{"formula": "Ti4CrSb2", "sg": "I4/mcm", "xc": "r²SCAN", "Sb 5p PDOS per atom integrated over occupied states": 3.8, "centroid of the occupied Sb 5p PDOS (EF = 0) [eV]": -2.90}
{"formula": "RbCd2Cl5", "sg": "Cmcm", "xc": "r2SCAN+rVV10", "Rb 4p PDOS per atom integrated over occupied states": 6.0, "band center ε_4p − E_VBM of occupied Rb states [eV]": -8.62, "Cd 4d PDOS per atom integrated over occupied states": 10, "band center ε_4d − E_VBM of occupied Cd states [eV]": -6.83, "Cl 3p PDOS per atom integrated over occupied states": 5.7, "band center ε_3p − E_VBM of occupied Cl states [eV]": -1.57}
{"formula": "BaLaCdTaO6", "sg": "Cm", "xc": "r²SCAN", "Ba 5p PDOS per atom integrated over occupied states": 5.9, "band center ε_5p − E_VBM of occupied Ba states [eV]": -10.44, "La 5d PDOS per atom integrated over occupied states": 1.2, "band center ε_5d − E_VBM of occupied La states [eV]": -2.55, "La 4f PDOS per atom integrated over occupied states": 0.2, "band center ε_4f − E_VBM of occupied La states [eV]": -1.70}
{"formula": "orthorhombic La3Ir2Ge3", "sg": "No. 63", "xc": "r²SCAN", "Ge 4s PDOS per atom integrated over occupied states": 1.4, "centroid of the occupied Ge 4s PDOS (EF = 0) [eV]": -8.66, "Ge 4p PDOS per atom integrated over occupied states": 2.8, "centroid of the occupied Ge 4p PDOS (EF = 0) [eV]": -2.76}